According to r2SCAN meta-GGA, NaYSnS4 [P4122] has a formation enthalpy of -1.38 eV per atom.
According to r2SCAN meta-GGA, PtRhCo2 [P4/mmm, no. 123] has a formation enthalpy of -0.07 eV per atom.
At the r2SCAN meta-GGA level, Bi2Ra3O6 [Cmcm, no. 63] shows a formation enthalpy of -2.11 eV per atom.
At the DFT (PBE) level, PbTiZr2 [P42/mmc, no. 131] shows a formation enthalpy of -0.10 eV per atom.